Simulation summary

crystal	space group	functional	remark	result
TiZn₃	P4/mmm, No. 123	vdW-DF3-opt2	-	electronic density of states near the Fermi level (within about 0.2 eV) 0.530 states/eV per atom
Ca₄AsBiO	I4mm, No. 107	PBEsol	without LO-TO splitting	highest phonon wavenumber at q = 0 (without LO–TO splitting) 360 cm-1